{"formula": "barium yttrium tantalate", "sg": "I4/m, no. 87", "xc": "DFT-r2SCAN", "self-trapping energy of the hole polaron [eV]": 0.50, "hole polaron level above the VBM [eV]": 1.80}
{"formula": "K2SiTeO6", "sg": "R3, no. 146", "xc": "DFT-r2SCAN", "self-trapping energy of the hole polaron [eV]": 1.20, "hole polaron level above the VBM [eV]": 3.08}
{"formula": "actinium oxychloride", "sg": "P4/nmm, no. 129", "xc": "DFT-r2SCAN", "self-trapping energy of the hole polaron [eV]": 0.58, "hole polaron level above the VBM [eV]": 1.57}
{"formula": "beryllium molybdate", "sg": "I-4, no. 82", "xc": "DFT-r2SCAN", "self-trapping energy of the hole polaron [eV]": 0.51, "hole polaron level above the VBM [eV]": 1.08}
{"formula": "GaAl3O6", "sg": "R3", "xc": "DFT-r2SCAN", "self-trapping energy of the hole polaron [eV]": 0.82, "hole polaron level above the VBM [eV]": 2.33}
{"formula": "NaSnBr3", "sg": "R-3", "xc": "r2SCAN+rVV10", "self-trapping energy of the hole polaron [eV]": 0.73, "hole polaron level above the VBM [eV]": 1.77}
{"formula": "Sr3O(OH)4", "sg": "R-3m, no. 166", "xc": "r2SCAN+rVV10", "self-trapping energy of the hole polaron [eV]": 0.93, "hole polaron level above the VBM [eV]": 2.16}
{"formula": "Sr4Ca2Se3Cl6", "sg": "P31m, no. 157", "xc": "r2SCAN+rVV10", "self-trapping energy of the hole polaron [eV]": 0.41, "hole polaron level above the VBM [eV]": 1.42, "activation energy for hole hopping [eV]": 0.16}
{"formula": "cubic scandium(III) fluoride", "xc": "r2SCAN+rVV10", "self-trapping energy of the hole polaron [eV]": 1.76, "hole polaron level above the VBM [eV]": 4.17, "activation energy for hole hopping [eV]": 0.18}
{"formula": "K2H2TeO5", "sg": "P-1", "xc": "DFT-r2SCAN", "self-trapping energy of the hole polaron [eV]": 1.33, "hole polaron level above the VBM [eV]": 3.39}
{"formula": "calcite calcium carbonate", "xc": "DFT-r2SCAN", "self-trapping energy of the hole polaron [eV]": 0.92, "hole polaron level above the VBM [eV]": 2.10}
{"formula": "BiZr2F11", "sg": "Pba2, no. 32", "xc": "DFT-r2SCAN", "self-trapping energy of the hole polaron [eV]": 1.56, "hole polaron level above the VBM [eV]": 4.27}